Calculations on triclinic C4 K3 N4 O2 Re1 (P-1, no. 2) with r²SCAN yield a density of 2.72 g/cm^3 and a cohesive energy of the solid of 5.31 eV/atom.

With PBE, we obtain for spinel Ni3S4 a density of 4.78 g/cm^3, an energy relative to competing phases of -66 meV per atom, a cohesive energy of the solid of 4.17 eV/atom and a total DOS at the Fermi energy of 0.65 per eV per atom. Measurements on it find a density of 4.7 g/cm³.